Calculated properties

Ru-Rh-Al compound Ru4RhAl5 (space group P4/mmm), (101) surface, d_slab = 8.7 Å / r2SCAN+SOC / work function: 3.94 eV
Ca-Cu compound Ca2Cu (space group Pnma) / r²SCAN / theoretical band gap: 0.00 eV
CaAl2Te4 (calcium aluminum telluride) (space group P4/nbm) / GAM / mean electron mass: 0.26 electron masses
SnTaVS6 (tin tantalum vanadium sulfide) (space group Cm) / r2SCAN+D3(BJ) / spin polarisation near the Fermi level: 89.90 % / largest spin moment on one atom: 1.671 μB
hexagonal YGaO3 (space group P63cm), Mn incorporated on the Ga sublattice, 1/6 substitution / LDA (remark: doubtful: it includes the strain energy of another functional's geometry) / substitution energy: 0.36 eV
Au-Cu compound Au13Cu2 (space group P-1) / HSE06 (remark: doubtful: it includes the strain energy of another functional's geometry) / energy of formation: -0.02 eV per atom
CdBiSb (cadmium bismuth antimonide) (space group P3m1) / HSE06 (remark: doubtful: it includes the strain energy of another functional's geometry) / energy of formation: 0.09 eV per atom
Zr4NiBi2 (space group I4/mcm) / MACE-MPA-0 (machine-learned potential) / volume: 23.2 Å³ per atom
Zn2SnSiAs4 (space group I-42m), (100) surface, 8.5 Å film / HSE06 / mean distance to the nearest neighbour: 2.441 Å / distance between the film's outermost nuclei: 8.559 Å / shortest distance between two atoms: 2.384 Å
ZrW2MoSe5S3 (space group Pm) / GAM (remark: doubtful: it includes the strain energy of another functional's geometry) / energy of mixing from ZrW2MoS8 and ZrW2MoSe8 in the Pmm2 structure: 8.390 meV/atom
ordered Sn0.125Ge0.875 (space group R3) / r²SCAN / density of states within about 0.4 eV of the Fermi level: 0.204 states/eV per atom
Sb2SSe2 (space group R-3m), sheet, 1 layer / rev-vdW-DF2 / ionization potential: 5.65 eV
ordered Co6Hf0.5Ti0.5Si4 (space group P-6m2) / r2SCAN+rVV10 / density of states within about 0.4 eV of the Fermi level: 0.629 states/eV per atom
orthorhombic BeSiN2 (space group Pna21) / LDA (remark: doubtful: it includes the strain energy of another functional's geometry) / energy of formation: -1.58 eV per atom
Na2Cu2ZrS4 (sodium copper zirconium sulfide) (space group C2/m), (001) surface, d_slab = 6.5 Å / r²SCAN / surface energy: 0.35 J/m²
CsBiO2 (cesium bismuth oxide) (space group C2/c), neutral Cu interstitial, 32-atom supercell / r2SCAN+D3(BJ)-ATM (remark: doubtful) / theoretical widest gap near the Fermi level: 1.048 eV
ordered Hf0.5Ti4.5Ge3 (space group P312) / r²SCAN / lattice constant a: 7.594 Å / lattice constant c: 5.266 Å
KYIn2Cl6 (potassium yttrium indium chloride) (space group R3), Sr incorporated on the Y sublattice, 1/4 substitution / PBEsol / theoretical widest gap near the Fermi level: 2.566 eV / theoretical gap between filled and empty levels: 0.213 eV
TiTaAl2 (space group P4/mmm), Zn substituting for Al, 1 in 16 / PBEsol / substitution energy: 0.46 eV
Au-Sn compound Au2Sn3 (space group R-3c), (10-11) surface, d_slab = 11.7 Å / HSEsol+SOC (remark: doubtful: it includes the strain energy of another functional's geometry) / surface energy: 0.60 J/m²
tetragonal lead titanate, C incorporated on the O sublattice (1-fold site), 1/18 substitution / r²SCAN / lattice constant a: 3.838 Å / lattice constant c: 4.535 Å / mean distance from the doped site to its nearest neighbour: 2.024 Å / change in volume per atom: 0.851 %
scheelite scandium vanadate, In incorporated on the Sc sublattice, 1/4 substitution / OFR2 (remark: doubtful: it includes the strain energy of another functional's geometry) / substitution energy: 5.18 eV
Pd2GeO6 (space group C2/m), two-dimensional (2D) nanosheet, N = 3 layers / HLE16 / electron affinity: 8.75 eV
Li2YO6I (space group R-3), (11-20) surface, d_slab = 7.7 Å / SG4 (remark: doubtful: it includes the strain energy of another functional's geometry) / surface energy: 1.45 J/m²
V-Ga compound V3Ga2, (100)-oriented film, thickness ~10 Å, Zn replacing the outermost Ga atoms / PBEsol / mean distance to the nearest neighbour: 2.465 Å / height between the outermost atoms: 8.919 Å / distance from a replaced site to the nearest atom of the rest of the film: 2.499 Å
Mg3Zn18S9P2Te10 (space group Cm), distant pair / r²SCAN / lattice constant a: 18.12 Å / lattice constant b: 11.91 Å / lattice constant c: 10.12 Å / shortest distance between the two P atoms: 6.975 Å
AgPSe (space group Pnma), (100) surface, d_slab = 18.4 Å / PET-MAD-S 1.6 (machine-learned potential) / surface energy: 0.15 J/m²
Ti5Mo3C2N2 (space group C2), B incorporated on the C sublattice (next to 3 Mo and 3 Ti), 1/6 substitution / BEEF-vdW / density of states within about 0.4 eV of the Fermi level: 0.670 states/eV per atom
TlSe-type KInS2 (space group I4/mcm), (100) surface, 15.4 Å film / r²SCAN / electron affinity: 3.49 eV
niobium oxide dibromide, Sb incorporated on the Nb sublattice in a sheet, 1/8 substitution / r²SCAN / ionization potential: 5.71 eV
Y2MnZrS6 (yttrium manganese zirconium sulfide) (space group R3), neutral missing S atom (site 2 of 2), 30-atom cell, chemical potentials of the pure elements / PBEsol / defect formation energy: 3.66 eV
In2GaAs2Sb (space group I-4m2), (100) surface, 8.6 Å film / HSEsol / theoretical smallest direct gap: 1.087 eV